First-principles data

formula	system	theory	remark	result
reaction CoCp(CO)2* → CoCp(CO)* + CO* on Si-terminated CoSi2(111) precovered with 2.0 (Cp) per nm²	1.49 nm² cell	RPBE//rev-vdW-DF2	the layer rearranges into a higher form than its reference, and a lower one may exist; the search may have missed a lower arrangement of the layer; the reactant is unbound in this method, so this means little	activation energy from the adsorbed reactant 0.53 eV
surface reaction HCOOH(ads) → CHOH(ads) + O(ads) on Ir(111) precovered with 1.9 ethylcyclopentadienyl groups per nm²	1.61 nm² cell	RPBE//rev-vdW-DF2	-	activation energy from the adsorbed reactant 1.64 eV; Ea,rev (from separately adsorbed products) 0.96 eV
bond-breaking step CH3CH(CH3)OH* → CH3C(CH3)OH* + H* on chlorine-precovered molybdenum (110), 8.0 Cl nm⁻²	1.12 nm² cell	rev-vdW-DF2	this method missed its lab check on clean surfaces' barriers; the layer rearranges into a higher form than its reference, and a lower one may exist; the barrier may be too low, as DFT didn't follow the whole path	activation energy from the adsorbed reactant 1.45 eV; transition-state level on the energy profile, with the gas-phase reactant as zero 0.98 eV
the reaction NH2NH* → NH2N* + H* on Rh(100)	-	rev-vdW-DF2	this method missed its lab check	activation energy from the adsorbed reactant 1.06 eV
elementary step SiFI3* → SiI3* + F* on Si-terminated MoSi2(10-11) (hexagonal phase)	-	rev-vdW-DF2	this method missed its lab check	activation energy from the adsorbed reactant 0.99 eV; transition-state level on the energy profile, with the gas-phase reactant as zero 0.30 eV
dissociation step *RuH(PF3)2 → *RuH(PF3) + *PF3 on the (110) facet of RuAl terminated by both Al and Ru	-	optB88-vdW//rev-vdW-DF2	the same calculation in rev-vdW-DF2 missed its lab check	activation energy from the adsorbed reactant 0.29 eV
*CH3N(CH3)CH2C(CH3)O → *CH3CCH2N(CH3)CH3 + *O on NiAl(100) (Al-terminated)	-	RPBE//rev-vdW-DF2	-	activation energy from the adsorbed reactant 0.80 eV; transition-state level on the energy profile, with the gas-phase reactant as zero -1.02 eV
reaction Ru(PhEt)* → Ru(cyclo[C(CH2CH2)CHCHCHCHCH])* + H* on Ru(10-15) precovered with 13.3 O per nm²	1.35 nm² cell, PhEt: ethylbenzene	r²SCAN+rVV10//rev-vdW-DF2	the same calculation in rev-vdW-DF2 missed its lab check on clean surfaces' barriers; the surface itself rearranges; the search may have missed a lower arrangement of the layer	activation energy from the adsorbed reactant 2.21 eV
iodine transfer to the surface (SiH2I2* → SiH2I* + I*) on Si-terminated C54-TiSi2(111) with an initial F adatom density of 15.4 nm⁻²	1.36 nm² cell	RPBE//rev-vdW-DF2	the surface itself rearranges; the layer rearranges into a lower form than its reference; the layer has a lower arrangement that the search missed; counts from the reactant's rearranged layer; the top may be too high, as its layer is in a higher form than the reactant's; may include a further rebuilding of the surface; the reactant is unbound in this method, so this means little	activation energy from the adsorbed reactant 2.99 eV
reaction Hf(CH3)2(Cp)* → Hf(CH3)2* + (Cp)* on Si-terminated HfSi(210) (axes b < c < a)	-	RPBE//rev-vdW-DF2	DFT didn't follow the whole path	activation energy from the adsorbed reactant 1.36 eV
loss of one H atom from adsorbed CH3C(O)CHCHCHCH to the Pt(111) surface, leaving CH2C(O)CHCHCHCH* and H*	-	RPBE//rev-vdW-DF2	-	activation energy from the adsorbed reactant 1.08 eV
reaction AlH(dmap)* → AlH* + dmap* on Al/Cu-terminated η2-CuAl(001) (axes b < c < a)	dmap: 1-dimethylamino-2-propoxide	r²SCAN+rVV10//rev-vdW-DF2	the same calculation in rev-vdW-DF2 missed its lab check	activation energy from the adsorbed reactant 1.49 eV
decomposition Al(C2H5)3I* → Al(C2H5)2I* + C2H5* on θ-CuAl2(101) with Al/Cu termination	-	rev-vdW-DF2	this method missed its lab check; the surface itself rearranges; the barrier may be too low, as DFT didn't follow the whole path	activation energy from the adsorbed reactant 0.50 eV